Computed values

Formula & Symmetry & Case & Theory & Remark & Result \\
\hline
Al$_{3}$B$_{2}$As$_{5}$ & I$\bar{4}$m2 & (100) facet, 3.7 Å slab & r²SCAN & - & mean nearest-neighbour (NN) spacing 2.181 Å; z$_{max}$ − z$_{min}$ of the slab's atomic positions 3.823 Å; closest atom–atom distance 1.948 Å \\
Hf$_{3}$Zr$_{5}$N$_{8}$ & R$\bar{3}$m & $\mathrm{Ti_{Zr}}$ center (site 3 of 3), on 1 of 10 sublattice sites & SOGGA & - & density of states N(E) averaged over approximately E$_{F}$ ± 0.4 eV 0.323 states/eV per atom \\
V$_{4}$CrIr$_{5}$ & P4/mmm & - & PET-OMat-S (machine-learned potential) & - & Voigt–Reuss–Hill shear modulus 123.7 GPa; modulus of elasticity (Hill average) 318.2 GPa; stiffness matrix element C11 448.9 GPa; stiffness matrix element C12 84.77 GPa; stiffness matrix element C13 198.6 GPa; stiffness matrix element C33 374.8 GPa \\
LaCoAl$_{6}$ & P4/mmm & $\mathrm{Ga_{Al}}$ center (5-fold site), on 1 of 24 sublattice sites & PET-OMAD-S (machine-learned potential) & - & substitutional energy -0.60 eV \\
Mo$_{3}$VTe$_{8}$ & Pmm2 & neutral vanadium self-interstitial, 24 atoms per supercell, pure elements as reference & r2SCAN+rVV10 & - & defect formation energy 0.12 eV \\
molybdenum(IV) telluride & - & two-dimensional (2D) nanosheet & PBEsol & - & CBM depth below vacuum 3.73 eV \\
Pb$_{4}$S$_{2}$SeTe & Pmm2 & $\mathrm{Bi_{Te}}$ center, on 1 of 4 sublattice sites & WC & doubtful: it includes the strain energy of another functional's geometry & substitutional energy 1.24 eV \\
Sr$_{2}$Cu$_{3}$S$_{5}$ & Immm & - & r²SCAN & - & V/N 20.3 Å³/atom \\